DFT results

## cesium tribromide (CsBr3) in R-3m, #166, selenium dopant on a bromine site (2-fold site), 1 out of 24
PBEsol+D3 results
total spin moment per cell: 1 μB
largest local magnetic moment (spin contribution): 0.652 μB

## Sc2TiO5 in Cmc21, Mn substituting for Sc (site 1 of 2), 1 in 12
r2SCAN+rVV10 results
total spin moment per cell: 4 μB
largest local magnetic moment (spin contribution): 3.406 μB

## Ca2NiTe4O10Cl2 in P-1, #2, neutral chlorine interstitial, 38-atom supercell
MS-B86bl results
total spin moment per cell: 3 μB
largest local magnetic moment (spin contribution): 1.589 μB

## SrGe2O5 in C2/c, #15, gallium dopant on a germanium site (6-fold site), 1 out of 8
vdW-DF2 results
total spin moment per cell: 1 μB
largest local magnetic moment (spin contribution): 0.229 μB

## LiMoS2 in P-1, N substituting for S (site 3 of 4), 1 in 24
DD-RSH-CAM results
remark: doubtful
total spin moment per cell: 1 μB

## sodalite-type tetracalcium trialuminate, tin dopant on an aluminum site, 1 out of 12
LDA results
remark: doubtful: the moment doesn't fit the electron count, so bands are partly filled on this k-mesh
total spin moment per cell: 0.750 μB
largest local magnetic moment (spin contribution): 0.427 μB

## cesium palladium cobalt sulfide (Cs2Pd2CoS4) in Fmmm, #69, neutral cesium-site vacancy, 36-atom supercell
r2SCAN results
total spin moment per cell: 5 μB
largest local magnetic moment (spin contribution): 1.435 μB

## NaPbIrH6 in F-43m, Mn substituting for Ir, 1 in 4
PBEsol results
total spin moment per cell: 2 μB
largest local magnetic moment (spin contribution): 1.567 μB

## elpasolite cesium sodium bismuth chloride, neutral cesium-site vacancy, 30-atom supercell
LDA results
total spin moment per cell: 0.974 μB
largest local magnetic moment (spin contribution): 0.068 μB

## RbCN5O2 in P1, #1, barium dopant on a rubidium site, 1 out of 4
r2SCAN+D3(BJ)-ATM results
total spin moment per cell: 1 μB
largest local magnetic moment (spin contribution): 0.187 μB

## Al7P2AsSb4 in R3m, Ge substituting for Sb (site 1 of 4), 1 in 16
N12 results
remark: doubtful: the moment doesn't fit the electron count, so bands are partly filled on this k-mesh
total spin moment per cell: 0.547 μB
largest local magnetic moment (spin contribution): 0.054 μB

## ReO3-type tungsten trioxide, iridium dopant on a tungsten site, 1 out of 8
PBEsol results
remark: doubtful: the moment doesn't fit the electron count, so bands are partly filled on this k-mesh
total spin moment per cell: 2.333 μB
largest local magnetic moment (spin contribution): 0.766 μB